Calculated properties

- AuPtBaCs (space group P2_1/m): PBE volume 35.9 Å³/atom
- +1% strained Ir3Pd/Ir(111) surface at 10000 Pa and 75 °C: our DFT code (PBE) lowest second-layer exchange energy 0.30 eV, activation energy for O + H 1.11 eV, barrier to reaction between OH and H 0.63 eV, common logarithm of the cleaning duration in seconds 2.90
- TiNH (space group F-43m): r2SCAN+rVV10 net magnetization 0.00 Bohr magnetons per atom
- Pd4NaCsGe4 (space group Pmc2_1): r2SCAN net magnetization 0.00 Bohr magnetons per atom
- YPd (space group Cmcm): r2SCAN density ρ 7.27 g cm⁻³, signed distance to the hull of all other phases (positive above) -62 meV per atom, cohesive energy 5.03 eV per atom, Fermi-level density of states 0.65 per eV per atom
- Lu2S3 (space group Pnma), H at an interstitial site: the study of a defect (r2SCAN, against HSE06's band edges) energy of formation of the defect with the Fermi energy at the gap centre, in the growth limit that favours it 0.92 eV
- GaRhSr (space group I4/mmm): r2SCAN+rVV10 net magnetization 0.00 Bohr magnetons per atom
- SnS containing 10^17.6 Na atoms/cm³, grown at 295 °C and anion richness 1 (0 = anion-poor, 1 = anion-rich): VASP (PBEsol) (remark: an upper limit) decimal logarithm of the compensation charge density in cm⁻³ 12